## CsSb (P3121)
HSE06 with spin-orbit coupling results
calculated band gap: 1.37 eV
measured: CsSb (P212121): band gap = 0.8 eV

## Cr₂AgS₄ (R3m)
HSE results
calculated band gap: 0.00 eV

## TaRbCl₆ (Fm3̄m)
r2SCAN+rVV10 results
calculated band gap: 3.32 eV

## Sr4Fe4O11 (Cmmm)
r²SCAN results
calculated band gap: 0.00 eV

## TaHfN₃ (R3c)
HSE results
calculated band gap: 2.78 eV

## VCaP₂Se₆ (P1̄)
r2SCAN+rVV10 results
calculated band gap: 1.39 eV

## YCo2Si5 (P4mm)
r²SCAN results
calculated band gap: 0.00 eV

## Sc2RhPd (Fm-3m)
GGA-PBE results
calculated band gap: 0.00 eV

## Tm₃O₄Br (Cmcm)
GGA-PBE results
remark: 4f levels left out
calculated band gap: 4.22 eV

## InLaBa₂O₅ (Ima2)
HSE results
calculated band gap: 2.74 eV

## Sr2BN2(N3) (R-3m), start: HSE06
GW (G0W0 from HSE06) results
calculated band gap: 4.59 eV

## Tb₈Ba₃C₄Cl₁₄ (P3̄)
HSE results
remark: 4f levels left out
calculated band gap: 1.58 eV

## Mg₂SeS (I4̄2d)
HSEsol results
calculated band gap: 3.89 eV

## Bi₂O₂BrCl (P4mm)
HSE results
calculated band gap: 3.29 eV

## KF₂ (I4/mmm)
r2SCAN+rVV10 results
calculated band gap: 1.87 eV

## AlZnNaSb₂ (I4̄m2)
HSEsol results
calculated band gap: 0.09 eV

## Zn₃H₂Cl₄ (C2)
r²SCAN results
calculated band gap: 4.65 eV

## PdCaKSb (Pnma)
HSE results
calculated band gap: 0.34 eV

## CaLu2ZrN4 (Fmm2)
HSE results
calculated band gap: 1.55 eV

## MnO₃H₃ (P6₃)
r2SCAN+rVV10 results
calculated band gap: 0.00 eV

## TiZr₇Ca₈F₄₈ (Fm3̄m)
PBE0 results
calculated band gap: 8.08 eV

## Be₂H₃NBr₂ (C2)
an optimally tuned hybrid with spin-orbit coupling results
calculated band gap: 8.17 eV

## Mn₂Fr₉O₂F₉ (Imm2)
r2SCAN+U results
calculated band gap: 2.01 eV

## BePtTa₄ (P4/nbm)
GGA-PBE results
calculated band gap: 0.00 eV

## KSb₂Se₄ (P1̄)
HSE results
calculated band gap: 1.61 eV

## AuNa₂P (Cmcm)
HSEsol results
calculated band gap: 0.67 eV

## PdCaF₄ (I4/mcm)
HSE results
calculated band gap: 3.44 eV

## CrK₂P₂ (Ibam)
r²SCAN results
calculated band gap: 0.31 eV

## Ni₄Co₃Fe₉ (Pm3̄m)
r²SCAN results
calculated band gap: 0.00 eV

## PbGeS₃ (P2₁/c)
GGA-PBE results
calculated band gap: 1.82 eV
measured: band gap = 2.4 eV (monoclinic)

## Zn₂CaP₂ (P3̄m1)
HSE results
calculated band gap: 1.52 eV

## HfOS (P63mc)
r2SCAN+rVV10 results
calculated band gap: 2.44 eV